LuLaS$_3$ (space group No. 62) was studied in DFT (r2SCAN), where its density equals 5.59 g/cm³, its energy above competing phases equals -7 meV/atom and its cohesive energy equals 5.87 eV/atom.
Ga$_2$TlS$_2$ (space group No. 187) was studied in r2SCAN+rVV10, where its density equals 5.86 g/cm³, its energy above competing phases equals 77 meV/atom, its cohesive energy equals 3.46 eV/atom and its states at Fermi level equals 0.24 per eV per atom.
NaCaAs (space group Pnma) was studied in hybrid DFT (HSE06), where its computed band gap equals 1.79 eV.
Ta$_2$CAs (space group No. 194) was studied in DFT (r2SCAN), where its net moment equals 0.00 μB per atom.